Computed values

MnAg3Pt5 (Imm2); GGA-PBEsol; density of states within about 0.4 eV of the Fermi level: 0.810 states/eV per atom; spin polarisation near the Fermi level: 10.90 %; largest spin moment on one atom: 3.772 μB; energy of mixing from MnPt8 and MnAg8 in the I4/mmm structure: 35.02 meV/atom
AlB2NSb2 (Cm); HISS; calculated band gap: 0.0 eV
LaCu2Bi2S2O4 (I4/mmm), point defect Cu_S[0], 33-atom cell, from the pure elements; MS-PBEl (remark: doubtful: it includes the strain energy of another functional's geometry); defect formation energy: 2.0 eV
Ti6Bi2N (P-3m1), point defect H_i[0], 27-atom cell; HSE12; density of states within about 0.4 eV of the Fermi level: 0.497 states/eV per atom
NbOBr2 (C2), sheet, 1 layer; HISS; ionization energy: 6.8 eV
Zr2TiSn (P4/mmm), point defect Hf_Zr, 1 in 16; r²SCAN; lattice constant a: 4.332 Å; lattice constant c: 4.439 Å; mean distance from the doped site to its 12 nearest neighbours: 3.078 Å; change in volume per atom: -0.139 %
MgLaRu (P-62m), (10-10) slab, 18.8 Å film; HSE06; density of states within about 0.2 eV of the Fermi level: 0.357 states/eV per atom
Ba2Se3 (Cmc2_1), (010) slab, 4.4 Å film; HSE12; ionization energy: 5.5 eV
Ti6ZnGa (P4/mmm); r²SCAN; lattice constant a: 4.008 Å; lattice constant c: 7.997 Å
Sr4YSe5 (I4/m), point defect Te_Se (next to 4 Sr and 2 Y), 1 in 15; rev-vdW-DF2; substitution energy: 0.7 eV
Ni3Cu2Al (P-3m1); GGA-PBEsol; energy of formation: -0.3 eV/atom
InAl5As6 (P1), point defect v_Al[0] (site 3 of 3), 36-atom cell; r²SCAN; calculated widest gap near the Fermi level: 1.527 eV; calculated gap between filled and empty levels: 0.000 eV
RbAlS2 (C2/c); PBEsol+D3; mean electron mass: 0.31 m_e
Ti2Mo5 (R-3m); PET-MAD-S 1.6 (machine-learned potential); lowest optical phonon at the zone centre (negative if imaginary): 152.0 cm⁻¹
Y4Sc3 (I4/mmm), (101) slab, 3.4 Å film; r²SCAN; work function: 3.0 eV
Sc2Pd (Fd-3m), Hf substituting for Sc (14-fold site), 1 in 16; r²SCAN; calculated gap between filled and empty levels: 0.000 eV
Ga7AlSe5S3 (P3m1), neutral S vacancy (site 2 of 3), 48-atom cell; PBEsol+D3(BJ); calculated widest gap near the Fermi level: 0.432 eV; calculated gap between filled and empty levels: 0.432 eV
thallium oxychloride (TlOCl) (Pmmn), atomically thin sheet, 3 layers; HSE06+D3; calculated band gap: 2.1 eV
Mg2FeO4 (Fddd), point defect Fe_Mg[0], 28-atom cell; r²SCAN; mean outward shift of the defect site's first shell of neighbours: -0.182 Å; largest shift of a host atom: 0.196 Å
Sr2CuP2O8 (C2/m), (001) surface, 6.3 Å film; r²SCAN (remark: not the ground state); ionization energy: 5.9 eV
Rb2RhCo2S4 (Fmmm); evGW0@r2SCAN; calculated widest gap near the Fermi level: 0.682 eV; calculated gap between filled and empty levels: 0.682 eV
ZrFeSb (P63mc), (11-20) surface, 10.8 Å film; PBEsol+DMFT; largest lasting moment of a d shell in the paramagnet: 2.501 μB; largest instantaneous moment of a d shell: 2.690 μB
Pb2TeO5 (C2/m); HSE06 (remark: doubtful: it includes the strain energy of another functional's geometry); energy of formation: -1.0 eV/atom
ScAgZrSe4 (Imma), point defect v_Sc[0], 28-atom cell, from the pure elements; r2SCAN+D3(BJ)-ATM; defect formation energy: 7.3 eV